First-principles data

Crystal; Space group; Case; Theory; Remark; Result
α-aluminum(III) oxide; R3̄c; complex formed by a vacant O site and O-site C, net magnetization 1 μB (q = +1), 0 μB (q = 0), metastable geometry for q = +1; DD-r2SCAN; such values missed their lab check; "ΔE_rel at q = +1, initial geometry q = 0 1.35 eV; Huang–Rhys S of the final charge state +1 after a vertical transition at the geometry of charge state 0 20; effective phonon energy ħΩ in charge state +1, along the +1/0 configuration coordinate 59 meV; ΔE_rel at q = 0, initial geometry q = +1 1.31 eV; Huang–Rhys S of the final charge state 0 after a vertical transition at the geometry of charge state +1 19; effective phonon energy ħΩ in charge state 0, along the +1/0 configuration coordinate 58 meV"
undoped tetragonal ZrO₂ (P42/nmc) with charge-uncompensated vacancies on 3.12% of O sites; -; lattice-matched to the (001) plane of the polar phase at -2% biaxial strain, in its own lowest-energy orientation, Zr₃₂O₆₂ supercell; HSE06 on r2SCAN+rVV10 geometries; not checked against measurements; "shift of the highest occupied level from its position in the polar Pca2_1 film, using anion alignment 0.54 eV; anion-aligned conduction band edge, with the polar Pca21 film's conduction band edge as zero 0.15 eV"
O vacancy with added F near the interface of SiO₂ on Si₀.₇₅Ge₀.₂₅(110) strained to Si; -; 0.3 Å deep in a-SiO₂, measured from interface 1; r2SCAN; "one site in one model; not checked against measurements"; "binding energy of F referenced to interstitial F (5.9 Å into the amorphous SiO₂), Fermi energy at the VBM of Si₀.₇₅Ge₀.₂₅, positive = bound 1.39 eV; F binding energy (positive if bound) relative to interstitial F 5.9 Å into amorphous SiO₂, Fermi level at mid-gap of Si₀.₇₅Ge₀.₂₅ 0.84 eV; F binding energy (positive if bound) relative to interstitial F 5.9 Å into amorphous SiO₂, Fermi level at the CBM of Si₀.₇₅Ge₀.₂₅ 0.62 eV"
zirconium(IV) carbide; Fm3̄m; Mn diffusion via vacancies, substitutional on the C site, paired with a C vacancy, chemical potentials limited by the elemental phases or spontaneous vacancy formation, competing compounds neglected; r2SCAN; "this method missed its lab check; a lower path may be missing; diffusion in real samples may be far faster"; "activation energy of diffusion with equilibrium vacancies, Zr-rich 2.18 eV; activation energy of diffusion with equilibrium vacancies, C-rich 3.32 eV"
aqueous conversion of [Ce(C3H2O4)2(OH)(H2O)2]²⁻ (distorted pentagonal bipyramidal, doublet, ligand bound by 4 carboxyl O) to [Ce(C3H2O4)2(OH)(H2O)]²⁻ (octahedral, doublet, ligand bound by 4 carboxyl O); -; "balanced by liquid water; ligand, in any protonation state: malonate"; PBE0-D3(BJ)/SMD//B3LYP-D4 with no outer waters; not checked against measurements; standard-state Gibbs free energy change (25 °C) -8.1 kJ mol⁻¹
amorphous Ga-Zn oxide (Ga:Zn = 1:5); -; "O atom (neighbours Zn at 1.90 Å (which has 4 O), Zn at 1.94 Å (3 O), Zn at 2.01 Å (4 O), Zn at 2.06 Å (3 O); 2.82 Å from the defect) at an O vacancy (charge 0; the missing O was bonded to 4 Zn; nearest metals Zn at 1.5 Å, Zn at 1.7 Å, Zn at 2.0 Å, Zn at 2.1 Å and Zn at 2.8 Å), 1 eV broadening, energy scale calibrated to ZnO's measured peak"; r2SCAN with half a core hole; "not checked against measurements; a learned potential made the glass"; "O K-edge XAS peak cross-section (1st of 3 peaks) 1.14 Mb; X-ray absorption cross-section σ at the 2nd of 3 O K-edge peaks 0.51 Mb; σ_peak (O K-edge XAS, peak 3 of 3) 0.49 Mb"
single Nb atom adsorbed at a close-packed step of W(110); -; -; transition-state theory on RPBE with r2SCAN+rVV10's prefactor; the same calculation in r2SCAN+rVV10 missed its lab check on barriers; "hop frequency per pathway on the terrace at 25 °C 21 s⁻¹; hop frequency per pathway on the terrace at 100 °C 3300 s⁻¹; hop frequency per pathway on the terrace at 250 °C 1e+06 s⁻¹; hop frequency per pathway on the terrace at 400 °C 2.6e+07 s⁻¹"
monoclinic hafnium(IV) oxide; -; complex formed by Hf-site La and O-site F, charge +1, spin 1/2, on the O site with 3 Hf at a mean 2.08 Å, about C1 symmetry, nucleus: La with 6 O at 2.28 to 2.43 Å and 1 F at 2.32 Å, part of the defect, 2.35 Å from the atom with the most spin; DD-PBE0 on HSE06 geometries; -; Voronoi spin population of the atom 0.025 electrons
BN; F-43m; Be on B's site next to a vacancy of N, charge -1, spin 1/2, about Cs symmetry, nucleus: N with 4 B at 1.54 to 1.57 Å, 4.08 Å from the atom with the most spin, mean of 2 alike; PBEsol on HSE06 geometries; -; "¹⁴N Fermi contact hyperfine constant 11.0 MHz; ¹⁴N anisotropic hyperfine constant b (A∥ = a + 2b) 1.10 MHz; quadrupolar coupling constant C_Q for nitrogen-14 0.23 MHz; Voronoi spin population of the atom 0.021 electrons"
oxidation of the germanium model compound GeH₂(OH)–GeH₃ at its Ge–Ge bond by the ClO⁻ anion in water; -; microsolvated by 3 additional H2O, c(etchant) = 1 mol/L, oxidation in multiple steps; r2SCAN-D4/SMD//B3LYP-D4; this method missed its lab check; "Gibbs free energy of the reactant complex relative to the separated reactants at 25 °C 18.3 kJ mol⁻¹; ΔG_IM relative to the sum of the isolated reactants (adduct intermediate, T = 25 °C) 30.3 kJ mol⁻¹; Gibbs energy of the second transition state relative to the separated reactants (Ge-O forms, Ge-Ge breaks and O-Cl breaks, 25 °C) 50.9 kJ/mol; free energy of the product complex with respect to the isolated reactants at 25 °C -329.1 kJ mol⁻¹"
α-cristobalite SiO2(101) with 4.9 F per nm²; -; N atom (bonded to 2 C and Hf, and to Si of the surface) of intact adsorbed Hf(NEtMe)4, coverage 0.61 per nm²; HSE06 ΔSCF on r2SCAN+rVV10 geometries; its lab check passed, but had no case like this; N 1s core ionization energy (relative to the vacuum level of the surface with no adsorbate, calibrated using one experimental peak) 405.14 eV
Al₃Y; P6₃/mmc; vacancies created by randomly removing Y atoms, Y-site fraction 25%, overall site fraction 6.2/100; PBEsol; a cell changed shape, which a film might not allow; "d_min(Y–Y) 3.91 angstrom; minimum Y–Al nearest-neighbor distance 2.89 angstrom; d_min(Al–Al) 2.66 angstrom"
NH₂/NH-terminated β-Si₃N₄(0001) (6.0 and 6.0 nm⁻², respectively); -; "reaction N-H* + N-Ga(NH2)2* → (N)2Ga(NH2)* + NH3 (condensation; following N-H* + GaMe3 → N-GaMe2* + CH4 and then N-GaMe2* + NH3 → N-GaMe(NH2)* + CH4 and then N-GaMe(NH2)* + NH3 → N-Ga(NH2)2* + CH4; the grafted Ga is bonded to one N and one NH2 of the surface), cell area 1.50 nm²"; HSE06-D3(BJ)//r2SCAN+rVV10 with a ωB97M-V cluster correction; "not checked against measurements; a higher saddle may lie on the way; the saddle covers only part of the step"; "activation energy E_a 0.81 eV; reverse barrier height measured from the adsorbed product state 0.65 eV"
CHCHCCH(O)CH2CH2CC adsorbed on Ir(100); -; -; optB88-vdW//rev-vdW-DF2; the same calculation in rev-vdW-DF2 missed its lab check; ΔE_form with CH₄, H₂O and H₂ gases as the energy reference 6.21 eV
the reaction Al(CH3)2Cl* → Al(CH3)2* + Cl* on Al-terminated RuAl(100) precovered with 14.9 Al per nm²; -; 1.07 nm² cell; harmonic transition-state theory on RPBE//rev-vdW-DF2; "the layer is metastable; may be too fast, as any rise to the separated fragments isn't counted"; "log10(k_f/s⁻¹) at 200 °C 11.3; log10(k_f/s⁻¹) at 300 °C 11.7; log10(k_f/s⁻¹) at 400 °C 12.0; log10 of the probability of reaction per surface impingement from the gas at 300 °C -1.2"
ordinary Ge-Ge bond near the interface between GeO₂ and Ge(001) (model 2); -; 0.0 Å into the Ge from interface 1, total charge 0, reaction: Ge-Ge + H2 → Ge-H + H-Ge; r2SCAN+rVV10 + transition-state theory with a kT/h prefactor; "one path at one site in one model; not checked against measurements"; "log10(k_forward [s⁻¹]), ZPE included, at 125 °C -13.4; log10(k_forward [s⁻¹]), ZPE included, at 400 °C -2.4; base-10 logarithm of the reverse rate constant (s⁻¹) including zero-point energy at 125 °C -6.2; base-10 logarithm of the reverse rate constant (s⁻¹) including zero-point energy at 400 °C 1.9"
amorphous In-Ga oxide (In:Ga = 2:1); -; O atom (neighbours Ga at 1.86 Å (which has 4 O), Ga at 1.89 Å (6 O), In at 2.17 Å (6 O)), defect-free, quenched sample 8, 1 eV broadening, energy scale calibrated to ZnO's measured peak; LAK with a full core hole on r2SCAN geometries; "not checked against measurements; a learned potential made the glass"; "O K-edge XAS peak cross-section (1st of 2 peaks) 1.19 Mb; X-ray absorption cross-section σ at the 2nd of 2 O K-edge peaks 0.79 Mb"
4H-carborundum; -; complex formed by Si on the C site and Si-site Mg, 4H polytype, charge 0, on the Si site with 4 C at 1.88 to 1.89 Å and the C site with 4 Si at 1.89 Å, atom: Si with 3 Si at 2.20 Å and 1 Mg at 2.44 Å, part of the defect; r2SCAN ΔSCF; "such values missed their lab check; the frozen core may make Si's shifts 10 to 20% too large; less sure, as charge may have moved towards the hole"; "ΔE_B(Si 2p) relative to the perfect-crystal Si site average -1.83 eV; screening contribution to the Si 2p binding-energy shift vs. the silicon site average in the pristine crystal -0.83 eV"
zinc-blende ZnS(110), with one H2S for each top Zn, a third of them split into SH and H; -; "band of the S-H stretch of weakly hydrogen-bonded SH2 bonded to Zn (the higher in wavenumber of 2 such; one mode per cell) at the reacting site before the step S-H* + HfCl4 → S-HfCl3* + HCl, 1.2 nm² cell"; PBEsol; "not checked against measurements; rough, from few k-points"; infrared intensity per cell, sum of the two in-plane polarizations 940 km/mol
Re adatom on a free-standing 1T-TiS₂ monolayer containing a single top-layer S vacancy; -; -; RPBE on r2SCAN+rVV10 geometries; the same calculation in r2SCAN+rVV10 missed its lab check; "adsorption energy at the most stable site, relative to the isolated atom (positive = bound) 4.86 eV; energy of the transition state for crossing the sheet, with the free atom as zero -3.22 eV; ΔE at the most stable site, relative to an adatom on the defect-free sheet -0.55 eV; energy at the through-sheet saddle point with respect to an adatom on the defect-free sheet 1.09 eV"
hexagonal lanthanum sesquioxide; P3̄m1; La-site Si, charge 0, spin 1/2, about Cs symmetry, nucleus: La with 7 O at 2.35 to 2.76 Å, 4.06 Å from the atom with the most spin, mean of 2 alike; PBEsol on HSE06 geometries; "this charge is never the stable one; probably depends on the cell's size"; Voronoi spin population of the atom 0.005 electrons
the aqueous equilibrium [MoO(OH)3(H2O)] + C2H5NO2 ⇌ [MoO(C2H4NO2)(OH)2(H2O)] + H2O; -; ligand, in any protonation state: glycinate; PBE0-D3(BJ)/SMD//B3LYP-D4 with 12 explicit outer waters; not checked against measurements, and ωB97M-V/SMD's mean absolute error on binding constants is 2.5 log units; log_10 K (25 °C) 0.2
In₃AlAs₄; P4̄3m; Al-site Gd, ordered compound, μ_i set to the pure elements; rev-vdW-DF2 with HSE06 band edges; "the guest's 4f shell is frozen; not checked against measurements"; "defect formation enthalpy with the Fermi energy at midgap -0.18 eV; defect charge state q (E_F at midgap) 0.00 e"
tetragonal strontium titanium trioxide; -; Ti-site Cr, charge -1, spin 3/2, about C1 symmetry, nucleus: Ti with 6 O at 1.91 to 2.02 Å, 3.88 Å from the atom with the most spin, mean of 3 alike; DD-PBE0 on HSE06 geometries; "some of the distortion may be the host's own; its structure isn't quite that of the measured centre"; Voronoi spin population of the atom 0.013 electrons